First-principles data

- Sc-doped t-Hf0.5Zr0.5O2 (P42/nmc) with 6.25% cation substitution, 1.56% charge-compensating and 1.56% uncompensated O vacancies per O site, zero external stress, random alloy modelled by one Hf15Zr15Sc2O62 SQS: DFT (LDA) (remark: not checked against measurements) shortest lattice parameter of the pseudocubic cell 5.012 Å, length of the middle pseudocubic axis 5.015 Å, pseudocubic long-axis length 5.084 Å
- surface decomposition of SiHF* to SiH* + F* on the Si termination of tetragonal-phase MoSi2(112): optB88-vdW//rev-vdW-DF2 (remark: not checked against measurements; the surface itself rearranges) ΔE_rxn (species adsorbed separately) -0.26 eV
- low-density amorphous InGaZnO4 (5.53 g/cm³), O atom (bonded to 3 Ga; 3.75 Å from the defect) at interstitial H (charge -1; as H on metal; nearest metals Zn at 1.7 Å, In at 1.9 Å, Ga at 3.1 Å, Ga at 3.4 Å and Zn at 3.4 Å): HSE06 on r2SCAN geometries (remark: such values missed their lab check; a learned potential made the glass; usually not the lowest form at this charge) ¹⁷O quadrupole coupling constant (C_Q) 4.94 MHz
- Ca and Si co-doped wurtzite GaN (8.33% and 8.33% of cation sites, respectively), (0001) film, -2% epitaxial strain, one Ga40Ca4Si4N48 SQS supercell: DFT (r2SCAN) (remark: not checked against measurements) kt^2 0.5 %